Calculated properties

Mg2AlSbO6 (R3)
functional: DFT-r2SCAN
magnetization M: 0.00 μ_B/atom